DFT results

CTe2 [Cmce] by HSE06+D3(BJ) → computed direct band gap 0.916 eV
SnC$_{2}$N$_{4}$ [Pn$\bar{3}$m] by hybrid DFT (HSE06) → computed direct band gap 5.177 eV
Zr2NiS4 [Cm], -4.5% uniaxial strain along [010] by hybrid DFT (HSE06) → computed direct band gap 0.422 eV
Pb$_{2}$LaTaO$_{6}$ [R$\bar{3}$] by mBJ → computed direct band gap 4.027 eV
orthorhombic SrCaSc₄O₈ [Amm2, orthorhombic], lattice parameters set to SrCaY₄O₈ values by hybrid DFT (HSE06) → computed direct band gap 4.717 eV
Ba2CaTe3 [P-3m1] by WC → computed direct band gap 2.022 eV
Sr$_{2}$AgO$_{2}$I [R$\bar{3}$m] by DFT (r2SCAN) → computed direct band gap 3.247 eV
GaAlSb$_{2}$ [R3m] by DFT (PBEsol) → computed direct band gap 0.423 eV